First-principles data

We ran PBEsol on r2SCAN geometries on Ag solute in ditungsten carbide (P-31m, no. 162) (rich conditions defined by equilibrium with the elemental solids or by vacancy formation energies falling to zero, other intermetallic or compound phases disregarded) (remark: the same calculation in r2SCAN missed its lab check) and found that its equilibrium activation energy for diffusion by the W vacancy mechanism, relative to its most stable site (W-rich limit) is 4.73 eV and its equilibrium activation energy for diffusion by the W vacancy mechanism, relative to its most stable site (C-rich limit) is 4.63 eV.